Crystal  Symmetry  Method  Result
CaIr4Ga6  I-42m  r2SCAN  occupation n_5d per Ir atom 8.1; centroid of the occupied Ir 5d PDOS (EF = 0) -2.55 eV; occupation n_4s per Ga atom 1.2; centroid of the occupied Ga 4s PDOS (EF = 0) -6.15 eV; occupation n_4p per Ga atom 2.0; centroid of the occupied Ga 4p PDOS (EF = 0) -3.31 eV
YMg2Au  F-43m  r2SCAN  occupation n_4d per Y atom 2.9; centroid of the occupied Y 4d PDOS (EF = 0) -1.67 eV; occupation n_5d per Au atom 9.6; centroid of the occupied Au 5d PDOS (EF = 0) -4.68 eV
Sc4SnSe3  I4/mmm  r2SCAN  occupation n_3d per Sc atom 1.9; centroid of the occupied Sc 3d PDOS (EF = 0) -3.04 eV; occupation n_5s per Sn atom 1.4; centroid of the occupied Sn 5s PDOS (EF = 0) -8.10 eV; occupation n_5p per Sn atom 3.4; centroid of the occupied Sn 5p PDOS (EF = 0) -2.34 eV
SrAg2GaF8  P2/m  r2SCAN  occupation n_4d per Ag atom 9.6; Ag 4d-band center vs. VBM (occupied states) -1.64 eV; occupation n_4s per Ga atom 0.4; Ga 4s-band center vs. VBM (occupied states) -6.72 eV; occupation n_4p per Ga atom 0.5; Ga 4p-band center vs. VBM (occupied states) -4.76 eV